First-principles data

[BEEF-vdW] monoclinic Al6SbAsTe4 (space group C2/m, monoclinic): calculated band gap = 0.00 eV